When HfZr$_{4}$S$_{3}$Se$_{7}$ (P3m1) (uniaxial strain ∥ [11$\bar{2}$0]: +3%, transverse dimensions constant) is calculated with CHGNet 0.3.0+D3(BJ) (machine-learned potential) (remark: without LO-TO splitting), the top optical phonon is 274 cm-1.